r2SCAN meta-GGA run on Ga2N2Ti3 [P-3m1], (10-13) surface finished: surface formation energy = 1.4 J/m^2
HSE06 hybrid DFT run on B9CaLi [C2/m] finished: calculated E_g = 0.5 eV